Calculated properties

compound, symmetry, system, theory, remark, result
"chlorinated α-Al2O3(0001), with 5.1 terminal Cl and 5.1 bridging OH per nm²", -, "Zr atom (in C6H18N3Zr; bonded to 3 N, and to O and Cl of the surface) of the adsorbed product of the step O-H* + Zr(NMe2)4 → O-Zr(NMe2)3* + HNMe2, surface coverage 0.73 nm⁻²", HSE06 ΔSCF on r2SCAN+rVV10 geometries, "its lab check passed, but had no case like this; its calibration, in a metal, may not carry over; the product may have lower forms; less sure for a transition metal in a compound", "core-level Zr 3d5/2 binding energy (from the vacuum level of the adsorbate-free surface, calibrated to one measured line) 188.58 eV"
surface reaction SiBr3I_ads → SiBr2I_ads + Br_ads on tetragonal MoSi2(110) terminated by both Mo and Si atoms, -, -, optB88-vdW//rev-vdW-DF2, "the same calculation in rev-vdW-DF2 missed its lab check; the barrier may be too low, as DFT didn't follow the whole path", activation barrier from the adsorbed reactant 0.30 eV; energy of the transition state relative to the gas-phase reactant -2.48 eV
Al7BN8, Cm, "interstitial tungsten atom (W_{i}), ordered alloy", hybrid DFT (HSE06), this charge state isn't settled, "distance from the W atom to its nearest neighbour, B (charge -2) 1.88 Å; distance from the W atom to its nearest neighbour, B (charge -3) 1.90 Å"
gas-phase protolysis TaH3Cp2 + CH3SH → TaH2(CH3S)Cp2 + H2, -, -, transition-state theory with Eckart tunneling on r2SCAN-D4//ωB97X-D3(BJ), the same calculation in ωB97M-V missed its lab check on rates, "log10 of the rate constant in cm³ molecule⁻¹ s⁻¹ (100 °C, high-pressure limit) -29.9; log10 of the rate constant in cm³ molecule⁻¹ s⁻¹ (200 °C, high-pressure limit) -26.6; log10 of the rate constant in cm³ molecule⁻¹ s⁻¹ (300 °C, high-pressure limit) -24.5; log10 of the rate constant in cm³ molecule⁻¹ s⁻¹ (400 °C, high-pressure limit) -22.9"
zinc-blende GaP, -, "silicon–zinc complex (Si_{Ga}–Zn_{Ga}), charge 0, atom: Si with 4 P at 2.26 to 2.29 Å, part of the defect", DFT (r2SCAN), -, Bader charge of Si (ground state) 1.94 e
amorphous In-Zn oxide (In:Zn = 2:1), -, "H atom (neighbours In at 1.78 Å (which has 4 O), In at 2.02 Å (5 O); nearest O at 2.70 and 2.85 Å) at an O vacancy holding one H (charge +1; as H on metal; the missing O was bonded to 3 In; nearest metals In at 2.0 Å, In at 2.3 Å, In at 3.4 Å, In at 3.6 Å and In at 3.8 Å)", DFT (r2SCAN), "such values missed their lab check, which had only other elements; a learned potential made the glass", quadrupole coupling C_Q of ²H 0.057 MHz; field-gradient asymmetry η 0.34
"an SnS-type monolayer of SnSiSe2 (Si and Se above, Sn and Se below)", -, "uniform polarization reversal at fixed lattice, s is the path length over all atoms", r2SCAN+rVV10, not checked against measurements, polar displacement of the metals along the armchair axis at s = 2.36 Å -0.15 Å; polar displacement of the metals along the armchair axis at s = 2.85 Å -0.49 Å; polar displacement of the metals along the armchair axis at s = 3.16 Å -0.64 Å
amorphous indium-zinc oxide (1:2 In:Zn), -, "O atom (bonded to 3 In and 1 Zn; 3.92 Å from the defect) at an O vacancy (charge +2; the missing O was bonded to 4 Zn; nearest metals Zn at 2.0 Å, Zn at 2.1 Å, Zn at 2.3 Å, Zn at 2.5 Å and Zn at 3.5 Å)", HSE06 on r2SCAN geometries, such values missed their lab check; a learned potential made the glass; includes a lasting rearrangement of the glass, quadrupole coupling C_Q of ¹⁷O 1.78 MHz
bare Ir(111), -, "band of the antisymmetric Pt-C stretch of CH3 bonded to Pt (2 modes per cell) at the reacting site after the step Pt(MeCp)Me3 → C9H15Pt* + H* (Pt(MeCp)Me3 dissociates at a C-H bond of the ring's methyl), 1.0 nm² cell", rev-vdW-DF2, such values missed their lab check in r2SCAN+rVV10; the product may have lower forms, harmonic wavenumber (intensity-weighted mean) 533 cm-1
H–Ge(100)(2×1) with one Ge–H bond per dimer atom, -, "band of the C-H stretch of CH3 bonded to N (the lower in wavenumber of 2 such; 2 modes per cell) at the reacting site after the step Ge-H* + SiMe3(NMe2) → Ge-NMe2* + SiHMe3, in-plane cell area of 1.3 nm²", r2SCAN+rVV10, not checked against measurements; the product may have lower forms, "infrared intensity (per cell, field normal to the surface) 11 km/mol"
polar orthorhombic (Pca21) HfO2 with Sc on 6.25% of the cation sites and compensating vacancies on 1.56% of the O sites, -, "(111) film at -3% biaxial strain, one quasi-random Hf30Sc2O63 cell, uniform polarization reversal with oxygen crossing the cation planes, through Pbcm", DFT (LDA), the same calculation in r2SCAN+rVV10 missed its lab check; real films switch at far lower fields, intrinsic coercive field from the path's steepest slope (forward) 18.3 MV/cm; intrinsic coercive field from the path's steepest slope (backward) 19.6 MV/cm
surface reaction C2H4* → CH2CH* + H* over θ-CuAl2(101) (Al/Cu termination), -, -, RPBE//rev-vdW-DF2, -, activation barrier from the adsorbed reactant 1.31 eV; energy of the transition state relative to the gas-phase reactant 1.40 eV
diamond cubic Si, Fd-3m, "sulfur–tin complex (S_{Si}–Sn_{Si}), charge +1, spin 1/2, about C3v symmetry, nucleus: Si with 4 Si at 2.35 to 2.36 Å, 3.86 Å from the atom with the most spin, mean of 3 alike", DD-PBE0 on HSE06 geometries, probably depends on the cell's size; the isotropic part lacks core polarization, isotropic ²⁹Si hyperfine coupling a -6.34 MHz; axial ²⁹Si hyperfine coupling b (A∥ = a + 2b) -0.52 MHz
4H-SiC, -, "nitrogen–nitrogen complex (N_{C}–N_{C}), 4H polytype, charge 0, on the C site with 4 Si at 1.89 Å and the C site with 4 Si at 1.88 to 1.90 Å, atom: N with 4 Si at 1.82 to 2.02 Å, part of the defect", r2SCAN ΔSCF, such values missed their lab check, core-level N 1s binding-energy shift (relative to N on C's site at charge +1) -1.01 eV; initial-state part of the N 1s shift (relative to N on C's site at charge +1) -0.84 eV; final-state (screening) part of the N 1s shift (relative to N on C's site at charge +1) -0.17 eV
β-Si3N4, P63/m, "interstitial iron atom (Fe_{i}), neutral charge state, spin moment 2 μB, defect density 1×10²⁰ cm⁻³, orientationally averaged", r2SCAN + T-matrix and Boltzmann transport, "this method missed its lab check; leaves out scattering by the defect's spin or reorientation; may not be converged in the phonon mesh; this method makes the pure crystal's conductivity far too high; rough, as an atom is too loosely held to be harmonic", lattice thermal conductivity at 200 K 179 W/(m K); lattice thermal conductivity at 400 K 93.3 W/(m K); lattice thermal conductivity at 600 K 62.3 W/(m K)
F/Ru(10-10), -, "fluorine coverage of 1.4 nm⁻², most stable position", BEEF-vdW on rescaled rev-vdW-DF2 geometries, the same calculation in rev-vdW-DF2 missed its lab check on pure metals, "adsorption energy (F taken from gaseous HF minus ½ H2, negative if exothermic) -0.63 eV"
P at the Σ9 symmetric tilt GB in bcc W with boundary plane (114) and tilt axis [1-10], -, "interstitial occupancy, solute areal density of 4.69×10¹⁴ cm⁻²", r2SCAN + Landauer transport, this method missed its lab check on pure metals' clean boundaries; the solute changed the boundary's structure; may not be converged, specific resistance added to the clean boundary's 0.59 fΩ m²; specific resistance 1.92 fΩ m²; mean electron reflection probability 62.5 %; Landauer conductance per area 0.3259 ×10¹⁵ S/m²
the reaction TiF4(g) + 7/3 (CH3)2NNH2(g) → TiN(s) + 7/3 CH3NCH2(g) + 1/6 N2(g) + NH3(g) + 4 HF(g), -, -, RPBE//rev-vdW-DF2, "this method missed its lab check, putting depositions too far uphill", electronic reaction energy 2.34 eV; reaction free energy with each gas at 1 bar (200 °C) -0.88 eV; reaction free energy with each gas at 1 bar (300 °C) -1.47 eV; reaction free energy with each gas at 1 bar (400 °C) -2.07 eV
amorphous Ga-Zn oxide (Ga:Zn = 2:1), -, "O atom (bonded to 3 Ga; 3.72 Å from the defect) at interstitial H (charge +1; as a hydroxyl; nearest metals Ga at 2.4 Å, Zn at 2.5 Å, Ga at 2.6 Å, Ga at 3.0 Å and Ga at 3.1 Å)", DFT (r2SCAN), "not checked against measurements; a learned potential made the glass; without the cell's charged background, about 0.2 eV higher per unit of positive charge; with the core hole its sign may differ", initial-state O 1s binding-energy shift (relative to its element's mean in the defect-free film) 0.50 eV; initial-state O 1s binding-energy shift (relative to the same atom without the defect) 0.16 eV
the aqueous cleavage of the Si-F bond of Si(SiH3)3-F (a cluster model of silicon after a halogen's etch) by water, -, "6 further explicit waters, in pure water, associative path", ωB97M-V/C-PCM//B3LYP-D4, "this method missed its lab check; no saddle was found, so a constrained structure stands in for it", "Gibbs energy of the second transition state relative to the separated reactants (Si-F breaks, 25 °C) 80.3 kJ/mol"
aqueous [Ru(C3H3O4)(H2O)4]⁺, -, "octahedral, singlet, ligand bound by 2 carboxyl O, protonated at carboxyl O; ligand, in any protonation state: malonate", B3LYP-D4/C-PCM with no outer waters, -, highest harmonic wavenumber 3804 cm-1
"vacancy-compensated Y-doped Pca2₁ HfO2 (Y on 6.25% of cation sites, vacancies on 1.56% of O sites) with the dopants filling adjacent cation planes normal to b in turn", -, "Hf30Y2O63 supercell, cell shape and volume relaxed to zero stress", r2SCAN+rVV10, -, density 10.142 g/cm³; effective polar phonon frequency 303 cm-1
gas-phase dissociative ionization e⁻ + Ga(NH2)(NHtBu)2 → Ga(NHtBu)2 + NH2⁺ + 2 e⁻, -, -, ωB97M-V//ωB97X-D3(BJ), not checked against measurements, thermochemical threshold energy at 0 K 14.90 eV
"In-Ga-Zn oxide (amorphous, 2:1:2 metal atomic ratio)", -, "O atom (bonded to 1 In and 3 Zn; 3.28 Å from the defect) at an O vacancy (charge 0; the missing O was bonded to 1 In, 1 Ga and 1 Zn; nearest metals Ga at 1.7 Å, Zn at 1.8 Å, Zn at 2.6 Å, In at 2.9 Å and Ga at 3.7 Å)", DFT (r2SCAN), such values missed their lab check; a learned potential made the glass, quadrupole coupling C_Q of ¹⁷O -2.79 MHz; field-gradient asymmetry η 0.39
interstitial H near the interface of Si3N4 on the polar faces of Al0.25Ga0.75N, -, "2.0 Å into the amorphous Si3N4 from interface 2, the N face, (000-1), of Al0.25Ga0.75N against Si3N4, bonded to 1 N at charge +1, bonded to 1 N at charge -1", HISS, "one site in one model; includes a wider rearrangement of the stack; the defect moves or rebonds away from this site; the H stays a proton, with its electrons on the stack's own atoms; not converged with the cell's size; the same calculation in HSE06 missed its lab check", transition level above valence band of Al0.25Ga0.75N (+1/-1) 2.73 eV
gaseous Cr(CO)5(N2), -, name: pentacarbonyl(dinitrogen)chromium, ωB97M-V//ωB97X-D3(BJ), not checked against measurements; far from the other functionals, adiabatic ionization energy 7.44 eV
monoclinic Ga2O3, -, "calcium–nitrogen complex (Ca_{Ga}–N_{O}), charge +3, spin 1/2, on the O site with 3 Ga at a mean 1.91 Å and the Ga site with 6 O at a mean 2.00 Å, about C1 symmetry, nucleus: Ca with 5 O at 2.13 to 2.33 Å, part of the defect, 3.39 Å from the atom with the most spin", PBEsol on HSE06 geometries, the isotropic part lacks core polarization, isotropic ⁴³Ca hyperfine coupling a -0.42 MHz; axial ⁴³Ca hyperfine coupling b (A∥ = a + 2b) -0.24 MHz
bare Co(0001) slab, -, "recoil ejection of Co from the surface, one run with a 7.9 eV kick on the outermost Co, bonded to the surface by 9 Co-Co bonds, 25° from the outward normal at a random open azimuth, 0.63 nm² surface cell at 0 K", r2SCAN molecular dynamics, -, gain in potential energy (at 104.24 fs) 5.31 eV; gain in potential energy (at 131.43 fs) 5.78 eV; gain in potential energy (at 169.38 fs) 6.08 eV
gas-phase ligand-exchange reaction Ti(CH3CH(CH3)O)4 + SiH2Cl2 → Ti(CH3CH(CH3)O)3Cl + SiH2ClOCH(CH3)2, -, -, PW6B95-D3(BJ)//ωB97X-D3(BJ), not checked against measurements, reaction enthalpy at 298 K -42.5 kJ/mol
Si2N2O, Cmc21, "B on Si's site, net spin 1 μB at charge 0 and 0 μB at charge -1", hybrid DFT (HSE06), -, transition level above valence band (0/-1) 1.07 eV; transition level below conduction band (0/-1) 5.53 eV
C, Fd-3m, "substitutional platinum (Pt_{C}), lowest formation energy configuration for each q", DFT (r2SCAN), -, "relaxation volume (charge -1, Fermi level at the valence band top) 15.5 Å³; relaxation volume (charge -1, Fermi level at the conduction band bottom) 14.7 Å³; slope of the formation energy with tensile biaxial strain in the (001) plane (charge -1, Fermi level at the valence band top) -779 meV/%; slope of the formation energy with tensile strain under uniaxial stress along [110] (charge -1, Fermi level at the valence band top) -384 meV/%"
reaction MoCp(CO)2(NO)* → Mo(CO)2(NO)* + (Cp)* on Mo(321) precovered with 10.8 NH per nm², -, in-plane cell area 1.67 nm², RPBE//rev-vdW-DF2, "the surface itself rearranges; an adsorbed state may be short-lived; it may split as it lands; the barrier may be far too high, as the path may not begin at the reactant's lowest pose; only an estimate, as no saddle converged", activation barrier from the adsorbed reactant 2.99 eV